{"formula": "RhSbS", "sg": "P2₁3", "case": "Cl replacing S (ClS), with 25% chlorine", "xc": "MVS", "calculated widest band gap in the vicinity of the Fermi level [eV]": 0.760, "calculated energy gap between occupied and unoccupied states [eV]": 0.000}
{"formula": "VNi14Ge", "sg": "P4/mmm", "case": "neutral O interstitial, 32-atom cell", "xc": "DFT-PBEsol", "electronic density of states near the Fermi level (within about 0.4 eV) [states/eV per atom]": 1.382, "spin polarisation of the electronic states near the Fermi level [%]": -28.14, "net magnetic moment of the simulation cell (spin only) [μ_B]": 7.02, "largest on-site spin moment [μ_B]": 0.483}
{"formula": "Sr₂VPO₇", "sg": "Cm", "case": "La replacing Sr (La_Sr), 1/6 substitution", "xc": "DFT-PBEsol", "substitution energy E_sub [eV]": -0.09}
{"formula": "bismuth oxyselenide (Bi₂O₂Se)", "sg": "C2/c", "measured": "Bi2O2Se (I4/mmm): Young's modulus 59.9 GPa, Poisson's ratio 0.36, longitudinal speed of sound 3541 m/s, transverse speed of sound 1637 m/s", "xc": "SevenNet-l3i5+D3(BJ) (machine-learned potential)", "Voigt–Reuss–Hill shear modulus [GPa]": 20.99, "Young's modulus E in the Hill approximation [GPa]": 57.31, "ν (Hill average)": 0.365, "longitudinal acoustic velocity (polycrystalline average) [km/s]": 3.265, "transverse acoustic velocity vT in polycrystalline form [km/s]": 1.506, "θD from elastic constants [K]": 189.4}
{"formula": "MoAl(100)", "sg": "P4/nmm", "case": "4.8 Å thin film", "xc": "HSEsol", "work function Φ [eV]": 4.05}
{"formula": "YZrPSe(11-20)", "sg": "R3m", "case": "5.7 Å thin film", "xc": "DFT (LDA)", "calculated VBM–CBM gap [eV]": 0.00}
{"formula": "Y₄AuAl₃(110)", "sg": "P4/mmm", "case": "12.6 Å thin film", "xc": "r²SCAN+SOC", "remark": "doubtful: it includes the strain energy of another functional's geometry", "surface energy [J m-2]": 1.12}
{"formula": "LaSnSe(100)", "sg": "P4/nmm", "case": "16.7 Å thin film", "xc": "LDA (VWN)", "remark": "doubtful: it includes the strain energy of another functional's geometry", "surface energy [J m-2]": 0.97}
{"formula": "Zr₂Ti₂VN₅", "sg": "R-3m", "case": "neutral vanadium vacancy (Vac_V), 40-site supercell", "xc": "r²SCAN+D3(BJ)", "electronic density of states near the Fermi level (within about 0.4 eV) [states/eV per atom]": 0.413}
{"formula": "CaSnS₂", "sg": "P4/mmm", "xc": "PET-MAD-S 1.6+D3(BJ) (machine-learned potential)", "mean atomic volume [Å3/atom]": 23.7}
{"formula": "GeSe", "sg": "C2/m", "measured": "GeSe (orthorhombic, Pnma): band gap 1.16 eV", "xc": "HISS+SOC", "calculated VBM–CBM gap [eV]": 0.31}
{"formula": "SrPtGe₃(100)", "sg": "I4mm", "case": "9.0 Å thin film", "xc": "rVV10", "remark": "doubtful: it includes the strain energy of another functional's geometry", "surface energy [J m-2]": 0.76}
{"formula": "ZrIn₃", "case": "(100) surface slab, thickness ≈ 11 Å, Al substituted for the outermost In", "xc": "DFT-PBEsol", "electronic density of states near the Fermi level (within about 0.2 eV) [states/eV per atom]": 0.679}
{"formula": "X1-lanthanum oxyorthosilicate", "measured": "optical gap 4.94 eV (undoped, indirect Tauc plot, diffuse reflectance)", "xc": "r²SCAN+rVV10", "calculated widest band gap in the vicinity of the Fermi level [eV]": 5.082, "calculated energy gap between occupied and unoccupied states [eV]": 5.082}
{"formula": "Sc₅SbBi₄", "sg": "Immm", "case": "neutral interstitial Bi (Biᵢ), supercell size: 30 atoms, reference: pure elements", "xc": "r²SCAN+SOC", "remark": "doubtful: it includes the strain energy of another functional's geometry", "ΔEf [eV]": 3.92}
{"formula": "Sc5Pd4Al", "case": "(101) film, about 10 Å thick ({510} on the underlying cubic axes), with Ni for the outermost Pd", "xc": "DFT-r2SCAN", "work function Φ [eV]": 3.73}